Within PBE+U, trigonal CoZnAgF6 in P-31c is found to have a formation energy of -2.06 eV/atom.